DFT results

[PET-OMAD-S (machine-learned potential)] trigonal AlGaAsSb (P3m1, no. 156), +1.6% uniaxial strain along [0001]: lowest optical-branch frequency at the BZ center (negative for an imaginary mode) = 55.56 cm^-1
[MACE-MPA-0 (machine-learned potential)] monoclinic Al₄Ni₃ (Cm, no. 8): VRH shear modulus G = 51.13 GPa, aggregate Young's modulus Y (VRH) = 132.8 GPa, Poisson's ratio (Hill) = 0.299, polycrystalline longitudinal sound velocity = 5.880 km/s, transverse acoustic velocity vT in polycrystalline form = 3.148 km/s, elastic-constant Debye temperature TD = 444.5 K